1. Ba2Pd3 (Immm), lattice fixed to that of Sr2Pd3: MACE-MPA-0 (machine-learned potential) lowest optical phonon at the zone centre (negative if imaginary) 69.61 cm⁻¹